First-principles data

We ran SCAN on the D022-Ga<sub>3</sub>Ti (100) surface (No. 139) (film thickness 9.5 Å) and found that its DOS near E<sub>F</sub> (about ±0.2 eV) is 0.674 states/eV per atom.

When Co<sub>2</sub>NiSi<sub>6</sub> (No. 139) is calculated with WC, the DOS near E<sub>F</sub> (about ±0.2 eV) is 0.240 states/eV per atom.

When the (001) surface of C49 HfSi2 (Cmcm) (5.5 Å film) is calculated with vdW-DF (remark: doubtful), the DOS near E<sub>F</sub> (about ±0.2 eV) is 0.449 states/eV per atom.

When the (001) surface of MnP-type NiSi (Pnma) (8.4 Å film) is calculated with DFT-LDA, the DOS near E<sub>F</sub> (about ±0.2 eV) is 0.486 states/eV per atom.

We ran r²SCAN on the fcc Au (001) surface (film thickness 6.2 Å) and found that its DOS near E<sub>F</sub> (about ±0.2 eV) is 0.353 states/eV per atom.

We ran GGA-PBEsol on the fcc Ru (111) surface (film thickness 10.9 Å) and found that its DOS near E<sub>F</sub> (about ±0.2 eV) is 1.240 states/eV per atom.

When the Al<sub>5</sub>W (10-10) surface (No. 182) (film thickness 4.3 Å) is calculated with r²SCAN, the DOS near E<sub>F</sub> (about ±0.2 eV) is 0.615 states/eV per atom.

We ran PW91 on the (001) surface of Ni3Sn2 (Pnma) (4.1 Å film) and found that its DOS near E<sub>F</sub> (about ±0.2 eV) is 0.981 states/eV per atom.